compound; system; method; remark; ΔE_rxn [eV]
As dangling bond, one As, one Ga and one In backbond, near the Al2O3/In0.5Ga0.5As(001) interface with As-terminated In0.5Ga0.5As; 1.4 Å into the In0.5Ga0.5As from interface 2, the lower As-terminated (001) face of In0.5Ga0.5As against Al2O3, total charge 0, reaction: among the atoms of As-H + HCl, a step that breaks As-H, As-H and Ga-As and forms As-As and H-H; HISS; "one path at one site in one model; not checked against measurements"; 1.26
near-interface Ga dangling bond backed by three N, SiO2 on GaN(1-100); 0.7 Å into the GaN from interface 2, total charge 0, reaction: Ga• + HF → Ga-F + H; RPBE; "one path at one site in one model; an end point may not be fully relaxed; not checked against measurements"; 1.19
Ge dangling bond with two Ge and one Si back-bond near the SiO2/Si0.25Ge0.75(001) interface, the Si0.25Ge0.75 relaxed; 0.5 Å into the Si0.25Ge0.75 from interface 2, total charge 0, reaction: Ge• + HCl → Ge-Cl + H; r2SCAN; "one path at one site in one model; the released atom ends up bonded, not free; the reactants have a lower arrangement; not checked against measurements"; -0.84
O vacancy in the near-interface region of SiO2 on strained Si0.75Ge0.25(001) (matched to Si); 2.0 Å into the amorphous SiO2 from interface 1, total charge +1, reaction: among the atoms of Si-H-Si, a step that breaks Si-H and forms Si-Si and O-H; r2SCAN; "one path at one site in one model; the products have a lower arrangement; not checked against measurements"; 1.07
a Ge dangling bond (backed by two Ge and one O) near the interface of GeO2 on Ge(001); 0.9 Å into the Ge from interface 1, total charge 0, reaction: Ge• + HF → Ge-F + H; LC-ωPBE; "one path at one site in one model; the path dips below its end; not checked against measurements"; 1.30
near-interface Si dangling bond backed by three Si, HfO2 on Si(001); 0.7 Å into the Si from interface 2, the lower (001) face of Si against HfO2, total charge 0, reaction: among the atoms of Si-H + HCl, a step that breaks Si-H, O-H and Hf-Cl and forms Si-Cl, Hf-Cl, Hf-H and H-H; HSE06; "one path at one site in one model; not checked against measurements"; -0.14
normal Si-N bond close to the Si(001)/Si3N4 interface; 1.8 Å into the amorphous Si3N4 from interface 1, total charge 0, reaction: among the atoms of Si-N + H2O, a step that breaks Si-N and O-H and forms Si-O and N-H; RPBE; "one path at one site in one model; not checked against measurements"; -0.12
an O vacancy near the interface of SiO2 on the polar faces of 4H-SiC; 3.1 Å into the amorphous SiO2 from interface 1, the Si face, (0001), of 4H-SiC against SiO2, total charge 0, reaction: Si-Si + NH3 → Si-NH2 + H-Si; HISS; "one path at one site in one model; the bonds that change differ from those named; an end point may not be fully relaxed; the reactants have a lower arrangement; the products have a lower arrangement; not checked against measurements"; -0.90
Si dangling bond backed by two O and one Si near the SiO2/Si(110) interface; 1.4 Å into the amorphous SiO2 from interface 1, total charge 0, reaction: Si-H + NH3 → Si-NH2 + H2; r²SCAN+rVV10; "one path at one site in one model; an end point may not be fully relaxed; the path dips below its start; not checked against measurements"; -1.23
a regular Si-O bond near the interface of HfSiO4 on Si(001); 0.1 Å into the Si from interface 1, the upper (001) face of Si against HfSiO4, total charge 0, reaction: among the atoms of Si-O + H2O, a step that breaks O-H and forms Si-O and O-H; RPBE; "one path at one site in one model; not checked against measurements"; 1.09